Simulation summary

Crystal; Case; Theory; Remark; ⟨d⟩ of the stretching bonds [angstrom]
low-cristobalite SiO2(101) (single-silanol coverage: 4.9 nm⁻²); "band of the antisymmetric C-H stretch of CH3 bonded to two Al (the lower in wavenumber of 2 such; one mode per cell) at the reacting site after the step O-SiMe3* + Al2Me6 → O-Al2Me5* + SiMe4 (earlier: SiMe3(NMe2) binds at O-H and loses NMe2 as HNMe2), A_cell = 1.6 nm²"; DFT-PBEsol; the product may have lower forms; 1.106